Computed values

| Crystal | Case | Method | Shortest Ga-N bond distance [Å] | Ga-N bond length (max) [Å] |
|---|---|---|---|---|
| bare GaN(10-10) | surface Ga atom (bonded to 4 N; 0.8 Å below the surface's top heavy atom; one of 6 alike) | r2SCAN+rVV10 | 1.88 | 2.03 |